Simulation summary

NaTl4O2I [P-1]
functional: r2SCAN+rVV10
calculated lowest direct bandgap: 1.60 eV

ottemannite Sn2S3 [Pnma]
functional: HSE06
calculated lowest direct bandgap: 1.32 eV

In3SbSeS2 [Pmm2]
functional: HSE06
calculated lowest direct bandgap: 0.93 eV

Ag2PtCl6 [R-3]
functional: r2SCAN+rVV10
calculated lowest direct bandgap: 1.76 eV

NaCdSb [Pnma]
functional: HSE06
calculated lowest direct bandgap: 0.62 eV

Th3C2S2 [R-3m]
functional: HSE06
calculated lowest direct bandgap: 0.46 eV

Cs4CaCr3Br12 [Im-3]
functional: r2SCAN
calculated lowest direct bandgap: 0.82 eV

Cs2NaInI6 [Fm-3m]
functional: HSE06
calculated lowest direct bandgap: 1.57 eV